DFT results

formula	symmetry	case	theory	remark	result
Sc2AuGa3	P3m1	(11-20) surface, 6.5 Å film	r²SCAN	-	mean distance to the nearest neighbour 2.683 Å; distance between the film's outermost nuclei 4.857 Å; shortest distance between two atoms 2.538 Å
CrMn2Ga	P4/mmm	-	vdW-DF2	doubtful: it includes the strain energy of another functional's geometry	energy of formation 0.1 eV/atom
AgCuZnGeTe4	I-4	-	r²SCAN	-	lattice constant a 6.132 Å; lattice constant c 12.28 Å
TaRu2Fe	Fm-3m	point defect Fe_Ta^×, 32-atom supercell	GGA-PBEsol	-	spin polarisation near the Fermi level -17.66 %; net spin moment of the cell 39.09 μB; largest spin moment on one atom 3.191 μB
ordered Ta0.5Nb0.5N	P-6m2	(11-20) surface, 4.4 Å slab	GGA-PBEsol	-	surface energy 3.4 J/m2
VTaNbC3	P3m1	point defect Hf_V (site 1 of 2), Hf doping level: 16.7%	HSE	-	density of states within about 0.4 eV of the Fermi level 0.316 states/eV per atom
χ-WCo3	-	point defect Pt_Co, substituted fraction x = 1/18	GGA-PBEsol	-	substitution energy 0.0 eV
TaVSi	Pnma	-	r²SCAN	-	lattice constant a 6.523 Å; lattice constant b 3.382 Å; lattice constant c 7.871 Å
V4MoPt5	P4/mmm	-	HSEsol	-	calculated band gap 0.0 eV
SrW2O6	C2/m	(010) surface, 8.8 Å film	DFT-LDA	-	electron affinity 4.6 eV
Na3HgF6	R3	neutral Na vacancy (site 1 of 3), 30-atom cell	r2SCAN-L	doubtful: the average over energy may be far from the value at the Fermi level itself, and can even change the other way	density of states within about 0.4 eV of the Fermi level 0.568 states/eV per atom
CsNa2TaS4	I-42m	-	HSE	-	volume 30 Å³/atom
PtNiCuRu	Imm2	-	rVV10	doubtful: it includes the strain energy of another functional's geometry	energy of formation 0.2 eV/atom
TiFeSi	Pnma	point defect Fe_Si^×, 24-atom supercell	BEEF-vdW	-	density of states within about 0.4 eV of the Fermi level 0.780 states/eV per atom
Co2PdNi	P-6m2	point defect Ni_Pd^×, vs. pure elements, 36 atoms/cell	SevenNet-l3i5 (machine-learned potential)	-	defect formation energy -0.5 eV
Rb2AuBi	Cmcm	Mn substituting for Au, 1 in 8	HSE	-	substitution energy 1.1 eV
Y5PdCu4	P4/mmm	(110) surface, 9.7 Å slab	SOGGA	doubtful: it includes the strain energy of another functional's geometry	surface energy 1.3 J/m2
MoIr8	I4/mmm	(100) surface, 4.1 Å slab	GGA-PBEsol	-	density of states within about 0.2 eV of the Fermi level 1.122 states/eV per atom
Sc5CCl8	C2/m	I substituting for Cl (site 2 of 4), 1 in 16	HSE	-	density of states within about 0.4 eV of the Fermi level 0.252 states/eV per atom
CsVMo2O8	P-3	W substituting for Mo, 1 in 6	HSE	-	net spin moment of the cell 6 μB; largest spin moment on one atom 1.799 μB
TiMn2Al	Fm-3m	Sn substituting for Al, 1 in 8	PBEsol+DMFT	-	largest lasting moment of a d shell in the paramagnet 1.430 μB; largest instantaneous moment of a d shell 2.358 μB
ordered Zr0.2Ti0.8S2	P-3m1	point defect S_Ti^× (site 2 of 2), 45-atom supercell	r2SCAN+D3(BJ)	-	mean outward shift of the defect site's first shell of neighbours 0.010 Å; largest shift of a host atom 0.252 Å
GaO	Immm	(010) surface, 9.9 Å film	PBEsol+D3	doubtful: it includes the strain energy of another functional's geometry	surface energy 0.8 J/m2
Li4Cd2Si2SeS5Te2	P1	-	GGA-PBEsol	-	density 3.686 g/cm³; mean distance to the nearest neighbour 2.310 Å; lattice constant a 6.849 Å; lattice constant b 7.078 Å; lattice constant c 7.895 Å; mean distance from Se to its 4 nearest neighbours 2.499 Å
ordered BaS0.2Se0.8	Immm	point defect P_Se (site 2 of 2), substituted fraction x = 1/20	HSE	-	calculated gap between filled and empty levels 1.317 eV; net spin moment of the cell 1 μB; largest spin moment on one atom 0.714 μB
Hf2RuAl3	P63/mmc	-	SevenNet-0 (machine-learned potential)	-	bulk modulus 156 GPa
ThCr2Si2-type LaCo2P2	-	(101) surface, 10.6 Å slab	GGA-PBEsol	-	work function 4.5 eV
ordered In0.4Al0.6P0.8As0.2	Imm2	-	LMBJ	-	hole mass (harmonic mean over directions) 0.456 m_e
SrAgBi	F-43m	(110) surface, 12.5 Å slab	HSE	doubtful: it includes the strain energy of another functional's geometry	surface energy 0.5 J/m2
Fe3Al2Si	P-3m1	point defect Zn_Si, substituted fraction x = 1/9	GGA-PBEsol	doubtful	substitution energy 2.0 eV
Zr2ZnIn	I4/mmm	-	GGA-PBEsol	without LO-TO splitting	top optical phonon 214 cm-1
NiCuZnAl	P4mm	point defect Sn_Al, substituted fraction x = 1/8	PET-OMat-S (machine-learned potential)	-	substitution energy 1.4 eV